First-principles data

Ni2B [I4/mcm, #140], (001)-plane biaxial strain: -2%
functional: HSE06
computed band gap: 0.0 eV
experiment: unstrained Ni2B (I4/mcm): band gap 0 eV (metallic, no gap)

Na2YBiTeSe3 [Pm]
functional: HSE06
formation enthalpy: -1.3 eV atom⁻¹

LaYRhNi [Amm2, #38]
functional: PBEsol
remark: without LO-TO splitting
highest optical phonon frequency at Γ: 159 1/cm

Zn6Se5O [Pm, #6]
functional: r²SCAN
lowest ω_opt(Γ) (< 0 if imaginary): -80.21 1/cm

W [Pm-3n]
functional: r²SCAN
lattice constant a: 5.053 Å
density: 18.93 g/cc
nearest-neighbor distance averaged over all atoms: 2.601 Å
shortest bond length from W to its first coordination sphere: 2.527 Å
largest W–ligand distance in the first coordination shell: 3.094 Å
experiment: a = 5.048 Å (β), density 19 g/cm³ (β (A15))

K2NaAuF6 [Fm-3m, #225]
functional: PBEsol
remark: doubtful: the cells may be in different spin or electronic states, so their differences needn't come from the stated change; without LO-TO splitting
highest optical phonon frequency at Γ: 497 1/cm

Ga3NPSb [P3m1, #156], at 6 GPa
functional: HSE06
computed band gap: 0.0 eV

Ti3Si4C7 [R3m, #160]
functional: optB88-vdW
computed band gap: 1.0 eV